{"compound": "tetragonal PbTiO3(100)/cubic CaS(100) interface", "method": "r2SCAN+rVV10", "work of separation W_sep [J m-2]": 1.74, "minimum interfacial distance [angstrom]": 2.43, "interfacial dipole [eV]": -0.28}
{"compound": "WSi2 on Si(001), with segregated H", "method": "r²SCAN", "interface energy E_int [J m-2]": 1.67}
{"compound": "SiO2(001) (I-42d) (distorted by relaxation)/W(100) (Im-3m) interface", "method": "r2SCAN+rVV10", "remark": "carriers leaked into the film; this method missed its lab check", "normal component of the film's electronic dielectric tensor": 2.25}
{"compound": "P-62m TaN(10-10) on P3121 BaZnO2(0001)", "method": "r2SCAN+rVV10", "minimum interfacial distance [angstrom]": 2.04, "interfacial dipole [eV]": 1.43}
{"compound": "hexagonal C(0001)/trigonal PbSb2O6(11-20)", "method": "r2SCAN+rVV10 with HSE06 band edges", "remark": "this method failed a lab check: a barrier's change between two metals on one substrate", "n-type Schottky barrier height [eV]": 0.39, "p-type Schottky barrier height [eV]": 2.82}
{"compound": "Ir(111)/Pb-terminated tetragonal perovskite-type PbTiO3(100) interface", "method": "r2SCAN+rVV10", "remark": "this method failed a lab check: a work of adhesion's change between two substrates", "work of separation W_sep [J m-2]": 1.03, "work of adhesion (capped at twice the metal surface energy) [J m-2]": 1.03, "θ_c [deg]": 130}
{"compound": "Ba0.5Sr0.5Hf0.25Ti0.75O3/SrSnO3 interface on a (001) GdScO3 substrate", "method": "a dielectric-dependent hybrid+SOC", "remark": "this method failed a lab check: barrier for electrons", "barrier height for electrons going from the first layer to the second layer [eV]": 0.160}
{"compound": "1L WSi2N4/Au(100)", "method": "r2SCAN+rVV10 with HSE06 band edges", "remark": "this method failed a lab check: a barrier's change between two contacts, against spectra", "n-type Schottky barrier height [eV]": 1.498, "p-type Schottky barrier height [eV]": 1.196}